r²SCAN-D4//ωB97X-D3(BJ) predicts that the reactant complex (RC) of the protolysis WCl₅(g) + H₂O₂(g) → W(OOH)Cl₄(g) + HCl(g) (doublet) (remark: not checked against measurements; strong spin-orbit coupling is left out) has an enthalpy relative to the separated reactants at 298 K of -65.2 kJ/mol. PBE0-D3(BJ)//ωB97X-D3(BJ) predicts that the reactant complex of the gas-phase ligand exchange NbH3Cp2 + Zn(C2H5)2 → NbH2(C2H5)Cp2 + ZnH(C2H5) (singlet) (remark: not checked against measurements) has an enthalpy relative to the separated reactants at 298 K of -47.5 kJ/mol. PBE0-D3(BJ)//ωB97X-D3(BJ) predicts that the gas-phase Al(N(CH₃)₂)3···H reactant complex of the abstraction giving Al(CH₃NCH₂)(N(CH₃)₂)2 + H₂ (doublet) (remark: not checked against measurements) has an enthalpy relative to the separated reactants at 298 K of -109.9 kJ/mol. PBE0-D3(BJ)//ωB97X-D3(BJ) gives the reactant complex for gas-phase abstraction from Ta(CH₃)₃Cl₂ by GeH₃ to give Ta(CH₃)₃Cl and GeH₃Cl (doublet) (remark: not checked against measurements; strong spin-orbit coupling is left out) an enthalpy relative to the separated reactants at 298 K of -14.0 kJ/mol. PW6B95-D3(BJ)//ωB97X-D3(BJ) gives the reactant complex of the gas-phase protolysis Cu(iPr-amd) + (CH3)2NNH2 → Cu(CH3N(CH3)NH) + HiPr-amd (singlet; HiPr-amd: N,N'-diisopropylacetamidine, iPr-amd: N,N'-diisopropylacetamidinate) (remark: not checked against measurements) an enthalpy relative to the separated reactants at 298 K of -123.4 kJ/mol. r²SCAN-D4//ωB97X-D3(BJ) predicts that a reaction intermediate of Ga(C₂H₅)₃ + In(CH₃)₃ → Ga(C₂H₅)₂(CH₃) + In(C₂H₅)(CH₃)₂ (ligand exchange, gas phase) (singlet, with both the old and the new bonds, off the path) (remark: not checked against measurements) has an enthalpy relative to the separated reactants at 298 K of -36.9 kJ/mol. ωB97M-V//ωB97X-D3(BJ) predicts that the product complex (PC) for the ligand exchange ReCl₅(g) + SiH₂Cl₂(g) → ReHCl₄(g) + SiHCl₃(g) (triplet) (remark: not checked against measurements; strong spin-orbit coupling is left out) has an enthalpy relative to the separated reactants at 298 K of -49.0 kJ/mol. ωB97M-V//ωB97X-D3(BJ) predicts that the product complex of the gas-phase ligand exchange Ir(acac)(cod) + Al(CH3)3 → Ir(CH3)(cod) + Al(acac)(CH3)2 (singlet; acac: acetylacetonate, cod: 1,5-cyclooctadiene) (remark: not checked against measurements) has an enthalpy relative to the separated reactants at 298 K of -201.8 kJ/mol. PW6B95-D3(BJ)//ωB97X-D3(BJ) predicts that a reaction intermediate of IrCl(CO)₃ + SiH₂Cl₂ → IrH(CO)₃ + SiHCl₃ (ligand exchange, gas phase) (singlet, whose only reacting bonds are the old Ir-Cl and the new Ir-H) (remark: not checked against measurements) has an enthalpy relative to the separated reactants at 298 K of -51.3 kJ/mol. r²SCAN-D4//ωB97X-D3(BJ) predicts that the initial complex of MoF₅ with SiH₂I₂ on the gas-phase ligand-exchange pathway to MoF₄I + SiH₂FI (doublet) (remark: not checked against measurements) has an enthalpy relative to the separated reactants at 298 K of -32.1 kJ/mol. PBE0-D3(BJ)//ωB97X-D3(BJ) predicts that the product complex of the gas-phase protolysis TaH3Cp2 + PH3 → TaH3(PH2)Cp + CpH (singlet) (remark: not checked against measurements) has an enthalpy relative to the separated reactants at 298 K of 149.5 kJ/mol. ωB97M-V//ωB97X-D3(BJ) gives the reactant complex of the gas-phase abstraction Ir(Me-amd)(CO)2 + O → Ir(CH3NC(CH3)NCH2)(CO)2 + OH (triplet; Me-amd: N,N'-dimethylacetamidinate) (remark: not checked against measurements) an enthalpy relative to the separated reactants at 298 K of -113.4 kJ/mol.